{"formula": "KCl(110) [Fm-3m] grown on CuInSe2(101) [I-42d]", "xc": "r2SCAN+rVV10", "ideal work of separation (W_sep) [J m-2]": 0.412, "minimum atom–atom distance between film and substrate [Å]": 2.56, "interfacial dipole energy [eV]": -1.56}
{"formula": "LiCl(100) [Fm-3m] grown on La2O2S(01-11) [P-3m1]", "xc": "r2SCAN+rVV10", "ideal work of separation (W_sep) [J m-2]": 0.451, "minimum atom–atom distance between film and substrate [Å]": 1.89, "interfacial dipole energy [eV]": 0.605}
{"formula": "Pnma CaSnO3(001) on F-43m GaAs(110)", "xc": "r2SCAN+rVV10", "ideal work of separation (W_sep) [J m-2]": 1.36, "minimum atom–atom distance between film and substrate [Å]": 1.96, "interfacial dipole energy [eV]": -1.27}
{"formula": "CoAl2O4(110) [Fd-3m] grown on YScO3(001) [Pnma]", "xc": "r2SCAN+rVV10", "ideal work of separation (W_sep) [J m-2]": 2.73, "minimum atom–atom distance between film and substrate [Å]": 1.77, "interfacial dipole energy [eV]": 1.73}
{"formula": "Zn2PN3(100) [Cmc21] grown on Si(110) [Fd-3m]", "xc": "r2SCAN+rVV10", "ideal work of separation (W_sep) [J m-2]": 2.07, "minimum atom–atom distance between film and substrate [Å]": 1.79, "interfacial dipole energy [eV]": -1.22}
{"formula": "Ni(100) [Fm-3m] grown on Ti5Si4(001) [P41212]", "xc": "r2SCAN+rVV10", "ideal work of separation (W_sep) [J m-2]": 4.39, "minimum atom–atom distance between film and substrate [Å]": 2.20, "ΔΦ (Ni relative to Ti5Si4) [eV]": 0.779}
{"formula": "Fm-3m PrN(100) on Ia-3 Lu2O3(100)", "xc": "r2SCAN+rVV10", "ideal work of separation (W_sep) [J m-2]": 1.30, "minimum atom–atom distance between film and substrate [Å]": 2.20, "interfacial dipole energy [eV]": 0.0395}
{"formula": "CsPbBr3(110) [Pm-3m] grown on Ge(110) [Fd-3m], coincidence cell 2", "xc": "r2SCAN+rVV10", "ideal work of separation (W_sep) [J m-2]": 0.555, "minimum atom–atom distance between film and substrate [Å]": 2.50, "interfacial dipole energy [eV]": 0.0774}
{"formula": "RuAl(110) [Pm-3m] grown on SiB3(010) [Imma]", "xc": "r2SCAN+rVV10", "remark": "this method failed a lab check: work of separation", "ideal work of separation (W_sep) [J m-2]": 4.15}
{"formula": "SiB3(110) [Imma] grown on Ar(111) [Fm-3m]", "xc": "r2SCAN+rVV10", "ideal work of separation (W_sep) [J m-2]": 0.129, "minimum atom–atom distance between film and substrate [Å]": 3.31, "interfacial dipole energy [eV]": 0.274}
{"formula": "PdGe(011) [Pnma] grown on Pd(111) [Fm-3m]", "xc": "r2SCAN+rVV10", "ideal work of separation (W_sep) [J m-2]": 3.18, "minimum atom–atom distance between film and substrate [Å]": 2.30, "ΔΦ (PdGe relative to Pd) [eV]": -0.533}
{"formula": "P4/mbm Ta3B2(110) on Fm-3m Cu(111), fit 3", "xc": "r2SCAN+rVV10", "ideal work of separation (W_sep) [J m-2]": 4.11, "minimum atom–atom distance between film and substrate [Å]": 2.54, "ΔΦ (Ta3B2 relative to Cu) [eV]": -0.00562}